Calculations on a (001)-oriented tetragonal HfY<sub>4</sub>N<sub>5</sub> surface (space group I4) (HfY4N5 termination above HfY4N5) with r²SCAN yield a workfunction of 1.70 eV.

With r²SCAN, we obtain for the (001) surface of Mn5Si2 (space group P41212) (ending in MnSi over 2 Mn, MnSi and 2 Mn) a workfunction of 4.51 eV.

With r²SCAN, we obtain for a (02-21)-oriented rhombohedral GaFe surface (space group R-3m) (Ga termination above 2 Fe) a workfunction of 4.40 eV.

With r2SCAN+rVV10, we obtain for a (0001)-oriented hexagonal PdLa<sub>2</sub>As<sub>2</sub> surface (space group P6<sub>3</sub>/mmc) (half a layer of La termination above As) a workfunction of 1.59 eV.

Calculations on a (10-11)-oriented rhombohedral Fe<sub>12</sub>LaB<sub>6</sub> surface (space group R-3m) (2 Fe termination above Fe) with r²SCAN yield a workfunction of 4.08 eV.

Calculations on a (110)-oriented orthorhombic Sc<sub>4</sub>Te<sub>3</sub>Se surface (space group Cmmm) (half a layer of Te termination above Sc) with r²SCAN yield a workfunction of 4.52 eV.

Calculations on a (10-10)-oriented hexagonal MnSr<sub>3</sub>N<sub>3</sub> surface (space group P6<sub>3</sub>/m) (Sr termination above N and Sr) with r²SCAN yield a workfunction of 2.52 eV.

With r²SCAN, we obtain for a (001)-oriented orthorhombic Cu<sub>3</sub>Ni surface (space group Cmmm) (half a layer of NiCu termination above 2 Cu) a workfunction of 4.50 eV.